Calculated properties

Task: estimate the PBEsol ΔSCF on r²SCAN+rVV10 geometries result for a Cl atom (bonded to Al; accepting an H bond from O; one of 2 alike) of intact adsorbed AlMeCl2 on am-SiO₂ with a surface OH concentration of 4.1 per nm² (adsorbed at an areal density of 0.69/nm²) (remark: not checked against measurements; one small patch, and a learned potential made the glass; the surface is metastable, as it has a lower form).
Answer: core-level Cl 2p3/2 binding-energy shift (relative to Cl bonded to Al in gaseous AlMeCl2) -1.06 eV

Q: What does RPBE ΔSCF on r²SCAN+rVV10 geometries give for a Cl atom (bonded to Si; one of 3 alike) of intact adsorbed SiCl4 on p(2×2)-O/Ir(111) (0.25 ML, fcc hollow) (adsorbed at an areal density of 0.98/nm²) (remark: not checked against measurements; at best metastable, as a reacted form is lower)?
A: The Cl 2p3/2 binding energy shift relative to Cl bonded to Si in gas-phase SiCl₄ (work function of the adsorbate-free surface added) is -1.01 eV.

Task: estimate the RPBE ΔSCF on r²SCAN+rVV10 geometries result for a Cl atom (bonded to Hf) of intact adsorbed HfCl4 on adsorbate-free Cu(111) (adsorbed at an areal density of 1.14/nm²) (remark: not checked against measurements).
Answer: Cl 2p3/2 binding energy shift relative to Cl bonded to Hf in gas-phase HfCl₄ (work function of the adsorbate-free surface added) -2.90 eV

Q: What does r²SCAN ΔSCF on r²SCAN+rVV10 geometries give for a Cl atom (bonded to 3 Ru of the surface) of reacted AlCl3 (split into AlCl2 (on Ru) and Cl (on Ru)) on adsorbate-free Ru(0001) (adsorbed at an areal density of 0.99/nm²) (remark: not checked against measurements; other products may be lower)?
A: The Cl 2p3/2 binding energy shift relative to Cl bonded to Al in gas-phase AlCl₃ (work function of the adsorbate-free surface added) is -2.58 eV, the ΔBE_initial(Cl 2p3/2) vs. Cl bonded to Al in AlCl₃(g), with Φ of the adsorbate-free surface added is 0.97 eV and the Cl 2p3/2 core-level shift minus its initial-state part, both relative to Cl bonded to Al in gas-phase AlCl₃ and with the adsorbate-free surface work function added is -3.55 eV.

Task: estimate the r²SCAN ΔSCF on r²SCAN+rVV10 geometries result for a Cl atom (bonded to 3 Co of the surface) of the adsorbed product of the step HfCl4 → HfCl3* + Cl* on bare Co(0001) (coverage 1.19 per nm²) (remark: not checked against measurements; the product may have lower forms).
Answer: Cl 2p3/2 binding energy shift relative to Cl bonded to Hf in gas-phase HfCl₄ (work function of the adsorbate-free surface added) -2.47 eV, ΔBE_initial(Cl 2p3/2) vs. Cl bonded to Hf in HfCl₄(g), with Φ of the adsorbate-free surface added 0.46 eV and Cl 2p3/2 core-level shift minus its initial-state part, both relative to Cl bonded to Hf in gas-phase HfCl₄ and with the adsorbate-free surface work function added -2.93 eV

Task: estimate the r²SCAN ΔSCF on r²SCAN+rVV10 geometries result for a Cl atom (bonded to Hf of the surface) of reacted HCl (split into Cl (on Hf) and H (on O)) on hydroxylated m-HfO₂(-111) slab with 2.3 singly coordinated and 2.3 bridge-bonded OH groups per nm² of surface (adsorbed at an areal density of 0.76/nm²) (remark: not checked against measurements; other products may be lower).
Answer: Cl 2p3/2 binding energy minus that of Cl bonded to H in gaseous HCl -4.53 eV, initial-state contribution to the Cl 2p3/2 core-level shift relative to Cl bonded to H in gas-phase HCl -1.95 eV and final-state term of ΔBE(Cl 2p3/2) vs. gas-phase HCl (reference Cl bonded to H) -2.58 eV

Task: estimate the HSE06 ΔSCF on r²SCAN+rVV10 geometries result for a Cl atom (in Cl3Ge; bonded to Ge, and to Al of the surface) of reacted GeCl4 (split into Cl3Ge (on Al and O) and Cl (on Al)) on bare α-Al2O3(0001) (coverage 0.73 per nm²) (remark: not checked against measurements; other products may be lower).
Answer: Cl 2p3/2 binding energy minus that of Cl bonded to Ge in gaseous GeCl₄ -0.78 eV

Task: estimate the r²SCAN ΔSCF on r²SCAN+rVV10 geometries result for a Cl atom (in Cl3Hf; bonded to Hf) of the adsorbed product of the step O-H* + HfCl4 → O-HfCl3* + HCl on hydroxyl-covered hexagonal La₂O₃(0001) bearing 10.0 OH groups per square nanometer (adsorbed at an areal density of 0.83/nm²) (remark: not checked against measurements; one of several forms of this termination; the surface is metastable, as it has a lower form; the product may have lower forms; a little less sure, as it converged slowly).
Answer: Cl 2p3/2 binding energy minus that of Cl bonded to Hf in gaseous HfCl₄ -4.15 eV and final-state term of ΔBE(Cl 2p3/2) vs. gas-phase HfCl₄ (reference Cl bonded to Hf) -0.94 eV

Task: estimate the RPBE ΔSCF on r²SCAN+rVV10 geometries result for a Cl atom (in Cl3Hf; bonded to Hf; Cl-Hf 2.38 Å) of reacted HfCl4 (split into Cl3Hf (on Al and Ru) and Cl (on Al and Ru)) on pristine RuAl(110) (adsorbed at an areal density of 1.00/nm²) (remark: not checked against measurements; other products may be lower).
Answer: Cl 2p3/2 binding energy shift relative to Cl bonded to Hf in gas-phase HfCl₄ (work function of the adsorbate-free surface added) -2.79 eV

Task: estimate the r²SCAN ΔSCF on r²SCAN+rVV10 geometries result for a Cl atom (bonded to Ta; Cl-Ta 2.35 Å) of intact adsorbed TaCl5 on clean NiSi(010) slab (Miller indices referred to the Pnma cell with b shortest) (adsorbed at an areal density of 0.89/nm²) (remark: not checked against measurements; the thin slab distorts; the surface is metastable, as it has a lower form; at best metastable, as a reacted form is lower; a charge-transfer final state, so the main line may lie higher).
Answer: Cl 2p3/2 BE shift (adsorbate-free surface's work function added, ref. Ta-bound Cl in TaCl₅ gas, 2.27 Å from its non-H neighbor) -3.43 eV and final-state (screening) part of the Cl 2p3/2 shift (relative to Cl bonded to Ta in gaseous TaCl5, 2.27 Å from its heavy neighbour, after adding the adsorbate-free surface's work function) -2.13 eV

Task: estimate the r²SCAN ΔSCF on r²SCAN+rVV10 geometries result for a Cl atom (in ClMoO2; bonded to Mo) of reacted MoO2Cl2 (split into ClMoO2 (on O) and Cl (on Ga)) on am-InGaZnO₄ with a surface OH concentration of 6.9 per nm² (adsorbed at an areal density of 0.86/nm²) (remark: not checked against measurements; one small patch, and a learned potential made the glass; the surface is metastable, as it has a lower form; other products may be lower).
Answer: Cl 2p3/2 binding energy minus that of Cl bonded to Mo in gaseous MoO₂Cl₂ -2.07 eV, initial-state contribution to the Cl 2p3/2 core-level shift relative to Cl bonded to Mo in gas-phase MoO₂Cl₂ -0.99 eV and final-state term of ΔBE(Cl 2p3/2) vs. gas-phase MoO₂Cl₂ (reference Cl bonded to Mo) -1.08 eV

Q: What does r²SCAN ΔSCF on r²SCAN+rVV10 geometries give for a Cl atom (bonded to Ti of the surface) of reacted SiCl4 (split into Cl3Si (on Si and Ti) and Cl (on Ti)) on clean C54-TiSi₂(001) (adsorbed at an areal density of 0.64/nm²) (remark: not checked against measurements; the thin slab distorts; the surface is metastable, as it has a lower form; other products may be lower)?
A: The Cl 2p3/2 binding energy shift relative to Cl bonded to Si in gas-phase SiCl₄ (work function of the adsorbate-free surface added) is -4.88 eV, the ΔBE_initial(Cl 2p3/2) vs. Cl bonded to Si in SiCl₄(g), with Φ of the adsorbate-free surface added is -2.03 eV and the Cl 2p3/2 core-level shift minus its initial-state part, both relative to Cl bonded to Si in gas-phase SiCl₄ and with the adsorbate-free surface work function added is -2.85 eV.

Task: estimate the PBEsol ΔSCF on r²SCAN+rVV10 geometries result for a Cl atom (in BCl; bonded to B) of reacted BCl3 (split into BCl (on W) and 2 × Cl (on W)) on bare W(110) (coverage 0.88 per nm²) (remark: not checked against measurements; other products may be lower).
Answer: Cl 2p3/2 binding energy shift relative to Cl bonded to B in gas-phase BCl₃ (work function of the adsorbate-free surface added) -3.44 eV

Task: estimate the HSE06 ΔSCF on r²SCAN+rVV10 geometries result for a Cl atom (bonded to Si; one of 2 alike) of intact adsorbed SiCl2 on Si(100)-p(2×2) (clean, buckled dimers) (adsorbed at an areal density of 0.85/nm²) (remark: not checked against measurements; at best metastable, as a reacted form is lower).
Answer: Cl 2p3/2 binding energy minus that of Cl bonded to Si in gaseous SiCl₂ -1.72 eV

Q: What does r²SCAN ΔSCF on r²SCAN+rVV10 geometries give for a Cl atom (bonded to 3 Mo of the surface; one of 2 alike) of the adsorbed product of the step SiH2Cl* → SiH2* + Cl* (earlier: SiH2Cl2 dissociates at its bond to Cl) on adsorbate-free Mo(110) (adsorbed at an areal density of 0.89/nm²) (remark: not checked against measurements; the product may have lower forms)?
A: The Cl 2p3/2 binding energy shift relative to Cl bonded to Si in gas-phase SiH₂Cl₂ (work function of the adsorbate-free surface added) is -2.46 eV, the ΔBE_initial(Cl 2p3/2) vs. Cl bonded to Si in SiH₂Cl₂(g), with Φ of the adsorbate-free surface added is 0.94 eV and the Cl 2p3/2 core-level shift minus its initial-state part, both relative to Cl bonded to Si in gas-phase SiH₂Cl₂ and with the adsorbate-free surface work function added is -3.40 eV.

Task: estimate the RPBE ΔSCF on r²SCAN+rVV10 geometries result for a Cl atom (in Cl4Nb; bonded to Nb, and to Rh of the surface; one of 3 alike) of reacted NbCl5 (split into Cl4Nb (on Rh) and Cl (on Rh)) on adsorbate-free Rh(111) (adsorbed at an areal density of 1.01/nm²) (remark: not checked against measurements; other products may be lower).
Answer: Cl 2p3/2 binding energy shift relative to the average over inequivalent Cl atoms bonded to Nb in gas-phase NbCl₅, with the adsorbate-free surface's work function added -2.25 eV